Calculated properties

With DFT-r2SCAN, we obtain for Mn on Ga's site at the Ga core of the 90° Shockley partial in GaAs (F-43m) (Burgers vector 1/6⟨112⟩, line along ⟨110⟩, glide plane (111), core structure: glide set, with the double-period reconstruction, one defect per 16.0 Å of line) a nearest-neighbor distance of Mn at the dislocation core, charge state +1 of 2.52 Å, a Löwdin atomic charge of Mn at the dislocation core (defect charge state +1) of 1.09 e, a local magnetic moment of Mn at the dislocation core, charge state +1 (Hirshfeld partitioning) of 4.38 Bohr magnetons, a distance r from the core center, most stable site, charge state +1 of 1.0 Å and a ΔV/V (Voronoi) of its most favorable site in the clean core (q = +1) of 0.2 %.
Calculations on Mn substituting for Ga at an a-type threading edge dislocation (TED) in gallium nitride (GaN) (P6₃mc) (Burgers vector 1/3⟨11-20⟩, line along [0001], glide plane (1-100), core structure: 5/7 ring, one defect per 10.4 Å of line) with DFT-r2SCAN yield a nearest-neighbor distance of Mn in bulk, q = -1 of 2.06 Å, a Löwdin charge of Mn in the bulk, charge state -1 of 1.31 e and a Hirshfeld magnetic moment of Mn in the bulk in charge state -1 of 4.31 Bohr magnetons.